crystal; case; theory; remark; result
an adlayer of cod on Ir(211); 1.82 nm² cell, cod: 1,5-cyclooctadiene; rev-vdW-DF2; "not checked against measurements; a forced packing, past saturation"; mean adsorption energy (per adsorbate, negative for favorable adsorption) at a surface density of 3.8 nm⁻² -1.48 eV
adlayer of tmeda on Si-terminated CoSi2(111); 1.12 nm² cell, tmeda: tetramethylethylenediamine; RPBE//rev-vdW-DF2; not checked against measurements; "mean adsorption energy (per adsorbate, negative for favorable adsorption) at a surface density of 0.9 nm⁻² 0.05 eV; mean adsorption energy (per adsorbate, negative for favorable adsorption) at a surface density of 1.8 nm⁻² 0.12 eV; mean adsorption energy (per adsorbate, negative for favorable adsorption) at a surface density of 2.7 nm⁻² 0.12 eV"
an adlayer of NH3 on Si-terminated C49-TiSi2(021) (axes a < c < b); 1.36 nm² cell; r2SCAN+rVV10//rev-vdW-DF2; "not checked against measurements; at best metastable in rev-vdW-DF2"; mean adsorption energy (per adsorbate, negative for favorable adsorption) at a surface density of 5.2 nm⁻² -0.42 eV
an adlayer of NH3 on Ru(10-15); 1.35 nm² cell; rev-vdW-DF2; -; "mean adsorption energy (per adsorbate, negative for favorable adsorption) at a surface density of 0.7 nm⁻² -1.35 eV; mean adsorption energy (per adsorbate, negative for favorable adsorption) at a surface density of 3.0 nm⁻² -1.16 eV; mean adsorption energy (per adsorbate, negative for favorable adsorption) at a surface density of 4.4 nm⁻² -1.02 eV; mean adsorption energy (per adsorbate, negative for favorable adsorption) at a surface density of 5.9 nm⁻² -0.94 eV"
N-terminated ε-TaN(101̄1) with an adsorbed layer of CH₃; in-plane cell area 1.12 nm²; r2SCAN+rVV10//rev-vdW-DF2; "not checked against measurements; a forced packing, past saturation"; "mean adsorption energy (per adsorbate, negative for favorable adsorption) at a surface density of 11.6 nm⁻² -1.78 eV; mean adsorption energy (per adsorbate, negative for favorable adsorption) at a surface density of 12.5 nm⁻² -1.55 eV; mean adsorption energy (per adsorbate, negative for favorable adsorption) at a surface density of 13.4 nm⁻² -1.26 eV"
layer of CO adsorbed on the silicon-terminated (210) face of TiSi (indexed with b < c < a); in-plane cell area 0.97 nm²; rev-vdW-DF2; "not checked against measurements; a forced packing, past saturation"; mean adsorption energy (per adsorbate, negative for favorable adsorption) at a surface density of 14.4 nm⁻² -0.78 eV
adlayer of 1,5-cyclooctadiene on the Rh(111) surface; 1.01 nm² cell, cod: 1,5-cyclooctadiene; rev-vdW-DF2; not checked against measurements; "mean adsorption energy (per adsorbate, negative for favorable adsorption) at a surface density of 1.0 nm⁻² -2.06 eV; mean adsorption energy (per adsorbate, negative for favorable adsorption) at a surface density of 2.0 nm⁻² -1.73 eV; mean adsorption energy (per adsorbate, negative for favorable adsorption) at a surface density of 3.0 nm⁻² -1.62 eV"
AlCl adsorbed on Ni(111); in-plane cell area 0.85 nm²; rev-vdW-DF2; not checked against measurements; "mean adsorption energy (per adsorbate, negative for favorable adsorption) at a surface density of 9.4 nm⁻² -3.03 eV; mean adsorption energy (per adsorbate, negative for favorable adsorption) at a surface density of 10.6 nm⁻² -2.83 eV"
layer of surface-bound PF₃ on a (110) slab of tetragonal MoSi₂ terminated by both Mo and Si atoms; in-plane cell area 1.25 nm²; r2SCAN+rVV10//rev-vdW-DF2; not checked against measurements; mean adsorption energy (per adsorbate, negative for favorable adsorption) at a surface density of 5.6 nm⁻² -2.13 eV
adlayer of dmbd on Al-terminated RuAl(100); 1.61 nm² cell, dmbd: 2,3-dimethylbutadiene; r2SCAN+rVV10//rev-vdW-DF2; not checked against measurements; "mean adsorption energy (per adsorbate, negative for favorable adsorption) at a surface density of 0.6 nm⁻² -1.95 eV; mean adsorption energy (per adsorbate, negative for favorable adsorption) at a surface density of 1.2 nm⁻² -1.99 eV; mean adsorption energy (per adsorbate, negative for favorable adsorption) at a surface density of 1.9 nm⁻² -1.92 eV; mean adsorption energy (per adsorbate, negative for favorable adsorption) at a surface density of 2.5 nm⁻² -1.82 eV"
NH₃ adsorbed on Mo(321); in-plane cell area 1.11 nm²; optB88-vdW//rev-vdW-DF2; a forced packing, past saturation; mean adsorption energy (per adsorbate, negative for favorable adsorption) at a surface density of 10.8 nm⁻² -0.47 eV
adlayer of cod on Al/Ir-terminated IrAl(110); 1.02 nm² cell, cod: 1,5-cyclooctadiene; r2SCAN+rVV10//rev-vdW-DF2; not checked against measurements; "mean adsorption energy (per adsorbate, negative for favorable adsorption) at a surface density of 1.0 nm⁻² -2.23 eV; mean adsorption energy (per adsorbate, negative for favorable adsorption) at a surface density of 2.0 nm⁻² -1.76 eV; mean adsorption energy (per adsorbate, negative for favorable adsorption) at a surface density of 2.9 nm⁻² -1.58 eV"
AlF adsorbed on W(110); in-plane cell area 1.14 nm²; RPBE//rev-vdW-DF2; not checked against measurements; "mean adsorption energy (per adsorbate, negative for favorable adsorption) at a surface density of 0.9 nm⁻² -2.41 eV; mean adsorption energy (per adsorbate, negative for favorable adsorption) at a surface density of 7.0 nm⁻² -2.68 eV; mean adsorption energy (per adsorbate, negative for favorable adsorption) at a surface density of 8.8 nm⁻² -2.64 eV; mean adsorption energy (per adsorbate, negative for favorable adsorption) at a surface density of 10.5 nm⁻² -2.59 eV; mean adsorption energy (per adsorbate, negative for favorable adsorption) at a surface density of 11.4 nm⁻² -2.56 eV; mean adsorption energy (per adsorbate, negative for favorable adsorption) at a surface density of 12.3 nm⁻² -2.52 eV"
an adlayer of CO on Hf/N-terminated HfN(100); 1.03 nm² cell; rev-vdW-DF2; not checked against measurements; "mean adsorption energy (per adsorbate, negative for favorable adsorption) at a surface density of 1.0 nm⁻² -1.13 eV; mean adsorption energy (per adsorbate, negative for favorable adsorption) at a surface density of 3.9 nm⁻² -1.14 eV; mean adsorption energy (per adsorbate, negative for favorable adsorption) at a surface density of 5.8 nm⁻² -1.13 eV; mean adsorption energy (per adsorbate, negative for favorable adsorption) at a surface density of 7.8 nm⁻² -1.13 eV; mean adsorption energy (per adsorbate, negative for favorable adsorption) at a surface density of 9.7 nm⁻² -1.12 eV; mean adsorption energy (per adsorbate, negative for favorable adsorption) at a surface density of 10.7 nm⁻² -1.02 eV"
CO* on Al/Co-terminated CoAl(110); in-plane cell area 0.91 nm²; RPBE//rev-vdW-DF2; "not checked against measurements; at best metastable in rev-vdW-DF2; a forced packing, past saturation"; mean adsorption energy (per adsorbate, negative for favorable adsorption) at a surface density of 15.4 nm⁻² -0.35 eV
an adlayer of CO on Si-terminated NbSi2(10-12); 1.53 nm² cell; r2SCAN+rVV10//rev-vdW-DF2; "not checked against measurements; the surface itself rearranges; at best metastable in rev-vdW-DF2; a forced packing, past saturation"; mean adsorption energy (per adsorbate, negative for favorable adsorption) at a surface density of 13.7 nm⁻² -0.64 eV